First-principles data

Task: estimate the DFT-PBEsol result for tetragonal YAu2GaAl [P4/nmm] (-1.6% (001) biaxial strain) (remark: doubtful).
Answer: strain energy per atom 2.201 meV/atom